DFT (r2SCAN) predicts that CrPt$_{12}$Al$_{3}$ (P4/mmm, no. 123) has a partial DOS of Cr 3d states at E$_{F}$ per eV and Cr atom of 2.38, a partial DOS of Pt 5d states at E$_{F}$ per eV and Pt atom of 0.87 and a partial DOS of Al 3p states at E$_{F}$ per eV and Al atom of 0.10.
DFT (r2SCAN) predicts that NbMn$_{2}$Co$_{3}$ (Cmmm, no. 65) has a partial DOS of Nb 4d states at E$_{F}$ per eV and Nb atom of 0.55, a partial DOS of Mn 3d states at E$_{F}$ per eV and Mn atom of 0.22 and a partial DOS of Co 3d states at E$_{F}$ per eV and Co atom of 0.19.
DFT (r2SCAN) gives Th$_{2}$Cr$_{2}$C$_{3}$ (C2/m, no. 12) a partial DOS of Th 6d states at E$_{F}$ per eV and Th atom of 0.34, a partial DOS of Th 5f states at E$_{F}$ per eV and Th atom of 0.18, a partial DOS of Cr 3d states at E$_{F}$ per eV and Cr atom of 0.75 and a partial DOS of C 2p states at E$_{F}$ per eV and C atom of 0.12.
DFT (r2SCAN) gives Sc$_{5}$As$_{4}$S (I4/m, no. 87) a partial DOS of Sc 3d states at E$_{F}$ per eV and Sc atom of 0.34, a partial DOS of As 4s states at E$_{F}$ per eV and As atom of 0.001, a partial DOS of As 4p states at E$_{F}$ per eV and As atom of 0.057 and a partial DOS of S 3p states at E$_{F}$ per eV and S atom of 0.033.
r²SCAN+rVV10 predicts that Hf3Po2 (I4/mmm) has a partial DOS of Hf 5d states at E$_{F}$ per eV and Hf atom of 0.85 and a partial DOS of Po 6p states at E$_{F}$ per eV and Po atom of 0.11.
DFT (r2SCAN) predicts that KNa$_{4}$Cu$_{3}$Cl$_{12}$ (Im-3, no. 204) has a partial DOS of Cu 3d states at E$_{F}$ per eV and Cu atom of 1.31 and a partial DOS of Cl 3p states at E$_{F}$ per eV and Cl atom of 0.87.
DFT (r2SCAN) predicts that Fe$_{2}$Ni$_{5}$Ir$_{2}$ (C2/m, no. 12) has a partial DOS of Fe 3d states at E$_{F}$ per eV and Fe atom of 0.56, a partial DOS of Ni 3d states at E$_{F}$ per eV and Ni atom of 0.94 and a partial DOS of Ir 5d states at E$_{F}$ per eV and Ir atom of 0.71.
DFT (r2SCAN) predicts that TiCu$_{4}$Al (Cmmm, no. 65) has a partial DOS of Ti 3d states at E$_{F}$ per eV and Ti atom of 1.07, a partial DOS of Cu 3d states at E$_{F}$ per eV and Cu atom of 0.077 and a partial DOS of Al 3p states at E$_{F}$ per eV and Al atom of 0.16.
DFT (r2SCAN) predicts that Rh$_{3}$GaAl$_{2}$ (P4/mmm, no. 123) has a partial DOS of Rh 4d states at E$_{F}$ per eV and Rh atom of 0.31, a partial DOS of Ga 4s states at E$_{F}$ per eV and Ga atom of 0.012, a partial DOS of Ga 4p states at E$_{F}$ per eV and Ga atom of 0.15 and a partial DOS of Al 3p states at E$_{F}$ per eV and Al atom of 0.13.
DFT (r2SCAN) gives Nb2AuC (R-3m) a partial DOS of Nb 4d states at E$_{F}$ per eV and Nb atom of 0.76, a partial DOS of Au 5d states at E$_{F}$ per eV and Au atom of 0.11 and a partial DOS of C 2p states at E$_{F}$ per eV and C atom of 0.10.
DFT (r2SCAN) predicts that Sr2SnGe3 (Pnma) has a partial DOS of Sr 4d states at E$_{F}$ per eV and Sr atom of 0.27, a partial DOS of Sn 5s states at E$_{F}$ per eV and Sn atom of 0.069, a partial DOS of Sn 5p states at E$_{F}$ per eV and Sn atom of 0.13, a partial DOS of Ge 4s states at E$_{F}$ per eV and Ge atom of 0.024 and a partial DOS of Ge 4p states at E$_{F}$ per eV and Ge atom of 0.22.
DFT (r2SCAN) predicts that Ag$_{2}$AlF$_{6}$ (P2$_{1}$/c, no. 14) has a partial DOS of Ag 4d states at E$_{F}$ per eV and Ag atom of 0.58, a partial DOS of Al 3p states at E$_{F}$ per eV and Al atom of 0.006 and a partial DOS of F 2p states at E$_{F}$ per eV and F atom of 0.078.
DFT (r2SCAN) predicts that TiCu$_{2}$Zn$_{4}$ (Cmmm, no. 65) has a partial DOS of Ti 3d states at E$_{F}$ per eV and Ti atom of 0.99, a partial DOS of Cu 3d states at E$_{F}$ per eV and Cu atom of 0.076 and a partial DOS of Zn 3d states at E$_{F}$ per eV and Zn atom of 0.006.
DFT (r2SCAN) gives MgTi$_{5}$Ir$_{6}$ (Immm, no. 71) a partial DOS of Ti 3d states at E$_{F}$ per eV and Ti atom of 1.16 and a partial DOS of Ir 5d states at E$_{F}$ per eV and Ir atom of 0.33.
DFT (r2SCAN) gives MnFe15 (Pm-3m) a partial DOS of Mn 3d states at E$_{F}$ per eV and Mn atom of 0.68 and a partial DOS of Fe 3d states at E$_{F}$ per eV and Fe atom of 0.41.
DFT (r2SCAN) gives HfZrTiNi$_{3}$PdAs$_{4}$ (Pm, no. 6) a partial DOS of As 4p states at E$_{F}$ per eV and As atom of 0.057.